W(110) (bare) against a-Si3N4 terminated by NH2 at 4.3 per nm² and NH at 4.3 per nm², initial uptake of MoCl5 after the inhibitor benzaldehyde (100 Pa; a full layer wherever it stays), precursor partial pressure 10 Pa by transition-state theory on optB88-vdW//r²SCAN+rVV10 (no better than guessing on published processes) (remark: r2SCAN+rVV10 missed its lab check on sticking probabilities; first steps on ideal surfaces, not a film's selectivity; one patch of a glass that a learned potential made; the slab has a lower form; this approach missed its lab check on selectivity; uptake on Si3N4 may be too high; uptake on W(110) may be too high) → log10 of the uptake rate ratio of W(110) to Si3N4 at 250 °C -0.2